DFT-HSE06 gives monoclinic YIn2Cu3O6 (#12) (remark: doubtful: it includes the strain energy of another functional's geometry) an energy of mixing ΔE_mix (reference states: YCuO2 and InCuO2, both in space group R-3m) of 19.48 meV/atom.